* TiV₃C₂P₂(112̄0) surface (#156), thickness t = 7.6 Å: r2SCAN meta-GGA N(E) within ~0.2 eV of E_F 0.624 states/eV per atom
* ruthenium antimonide RuSb (#62), (010) face, thickness t = 5.7 Å: PET-OMat-S (machine-learned potential) γ_surf 1.47 J/m²
* CdGeTeO6 (P312): r2SCAN meta-GGA reciprocal of the direction-averaged inverse hole effective mass 1.188 m_e
* Ge₂STe (#26), atomically thin sheet, 4 monolayers: r2SCAN+rVV10 average nearest-neighbor distance ⟨d_NN⟩ 2.498 Å, vertical distance between the top and bottom atoms 19.49 Å, average layer-to-layer distance 5.597 Å
* HgZn₂S₂Se (#156), neutral Zn-on-Hg antisite defect (ZnHg) (next to 1 S and 3 Se), 36-atom supercell, elemental reference states: DFT (PBEsol) ΔE_f -1.25 eV
* Sc₆GeS₅ (#12), substitutional Se on the S site (SeS) (site 3 of 3), 1 in every 20 substituted: DFT-LDA (remark: doubtful: it includes the strain energy of another functional's geometry) substitution energy E_sub 0.96 eV
* Ta₄GeSi(101) surface (#124), thickness t = 7.9 Å: r2SCAN+SOC work function Φ 4.06 eV
* Pt-Pd-Al compound Pt₈PdAl₂ (#2), neutral vacancy on the Al sublattice (VAl), supercell size: 33 atoms: r2SCAN+rVV10 N(E) within ~0.4 eV of E_F 0.741 states/eV per atom
* AlBN2 (R3m), neutral B-on-Al antisite, 64-atom cell: PBE0@PBE computed width of the largest electronic gap close to E_F 5.041 eV, computed occupied-unoccupied gap 5.041 eV
* TiSnS₃Se (#6): r2SCAN+D3(BJ) m_e* 0.97 m_e
* Ruddlesden-Popper Sr₃Fe₂O₆ (#139): DFT (PBEsol) (remark: not the ground state) net magnetic moment μ 0.76 μ_B/atom
* ZnAl₂GeN₄ (#121), substitutional Si on the Ge site (SiGe), 1 in every 5 substituted: r2SCANh computed width of the largest electronic gap close to E_F 4.375 eV, computed occupied-unoccupied gap 4.375 eV
* yttrium copper silicide YCuSi (#129), substitutional Ga on the Si site (GaSi), 1 in every 8 substituted: HSE06 hybrid DFT substitution energy E_sub 0.53 eV
* Pt-Ni-Cu-Al compound PtNi₃Cu₂Al₄ (#156), substitutional Ga on the Al site (GaAl) (next to 3 Al, 2 Ni and 3 Pt), 1 in every 16 substituted: PET-MAD-S 1.6 (machine-learned potential) substitution energy E_sub 0.45 eV
* francium potassium aluminum chloride Fr₂KAlCl₆ (#225), substitutional Na on the K site (NaK), 1 in every 4 substituted: r2SCAN meta-GGA substitution energy E_sub 0.44 eV
* In3Ga4P2As5 (Cm): MACE-MPA-0 (machine-learned potential) volume per atom 25.4 Å3/atom
* Ga-Sn compound Ga₈Sn (#139), (110) face, thickness t = 18.4 Å: r2SCAN meta-GGA work function Φ 4.27 eV
* hafnium niobium carbide Hf₂Nb₂C₃ (#12), (001) face, thickness t = 5.3 Å: rev-vdW-DF2 (remark: doubtful: it includes the strain energy of another functional's geometry) γ_surf 2.62 J/m²
* SrSeO₃(100) surface (#11), thickness t = 8.4 Å: DFT-LDA electron affinity χ 1.67 eV
* Ti-V-Ir compound Ti₅VIr₆ (#71), (001) face, thickness t = 12.1 Å: r2SCAN meta-GGA average nearest-neighbor distance ⟨d_NN⟩ 2.607 Å, film thickness measured between the outermost atomic centers 10.72 Å, minimum atomic pair distance r_min 2.504 Å
* hafnium iridium arsenide Hf₄IrAs (#124), substitutional Ga on the As site (GaAs), 1 in every 4 substituted: r2SCAN meta-GGA a-axis lattice constant 6.499 Å, lattice parameter c 5.549 Å, mean distance between the dopant and its 10 nearest neighbours 2.817 Å, change in cell volume per atom 0.291 %
* lutetium platinum phosphide LuPtP (#187), (112̄0) face, thickness t = 4.1 Å: DFT (PBEsol) work function Φ 4.18 eV
* CaBiS₂Br(010) surface (#12), thickness t = 6.0 Å: HSE06 hybrid DFT γ_surf 0.62 J/m²
* TiAu3Zn2 (P4/mmm), (110) surface, 8.6 Å film: WC (remark: doubtful) spin polarisation in the vicinity of the Fermi level 8.20 %